orthorhombic BaTbCuSeS2 (space group Cmcm) by r²SCAN (remark: 4f moments left out) → magnetic moment 0.00 μB/atom